DFT results

ωB97M-V/SMD//B3LYP-D4 with no outer waters predicts that [MoOF(OH)2(H2O)2](aq) (distorted octahedral, doublet) has an integrated spin density on Mo of 0.97.

ωB97M-V/SMD//B3LYP-D4 with no outer waters gives [MoOCl2(OH)(H2O)2](aq) (distorted octahedral, doublet) an integrated spin density on Mo of 0.98.